1. Te4Sb3AsBr4 (space group Cm): DFT (LDA) (remark: without LO-TO splitting) ω_max(Γ) 201 1/cm
2. VTaGe4 (space group C2/m): HSE12s (remark: without LO-TO splitting) ω_max(Γ) 269 1/cm
3. MnFePdGa (space group F-43m): MACE-MPA-0 (machine-learned potential) (remark: without LO-TO splitting) ω_max(Γ) 204 1/cm
4. ZrRh2Ag (space group P4/mmm): DFT-PBEsol (remark: without LO-TO splitting) ω_max(Γ) 215 1/cm
5. ordered Mg0.5Zn0.5SnSb2 (space group I-4), external pressure of 4.5 GPa: DFT-r2SCAN (remark: without LO-TO splitting) ω_max(Γ) 309 1/cm
6. MgScZnPt (space group P4mm): DFT-PBEsol (remark: without LO-TO splitting) ω_max(Γ) 282 1/cm
7. TaMoW6 (space group Cmmm): DFT-PBEsol (remark: without LO-TO splitting) ω_max(Γ) 242 1/cm
8. SrP (space group P-6m2): DFT-PBEsol (remark: without LO-TO splitting) ω_max(Γ) 316 1/cm
9. L12 Ni3Ge (space group Pm-3m), uniaxial [111] strain of +1.6%: DFT-PBEsol (remark: without LO-TO splitting) ω_max(Γ) 300 1/cm
10. Hf2Pb (space group I4/mcm): PET-OMat-S (machine-learned potential) (remark: without LO-TO splitting) ω_max(Γ) 198 1/cm
11. ordered Mg0.5Hg0.5S0.75Se0.25 (space group R3m), at the lattice parameters of Mg2Cd2S3Se: DFT-PBEsol (remark: without LO-TO splitting) ω_max(Γ) 358 1/cm
12. Ag2HgSiTe4 (space group Pmn2_1): DFT-PBEsol (remark: without LO-TO splitting) ω_max(Γ) 348 1/cm